(110) surface of MgF2, ligand transfer F* + SnCl4 → Cl* + SnFCl3, which hands Cl to a top Mg atom (originally bonded to 5 F), 1.58 nm² surface cell by r2SCAN+rVV10 (remark: the saddle may be that of another motion) → interatomic Cl-Mg distance in the activated complex (bond made by the reaction) 2.49 Å, interatomic Sn-F distance in the activated complex (bond made by the reaction) 2.08 Å, Sn-Cl separation at the saddle point (bond broken in the reaction) 3.74 Å, ω_imag at the TS, lower bound on its absolute value 36 cm-1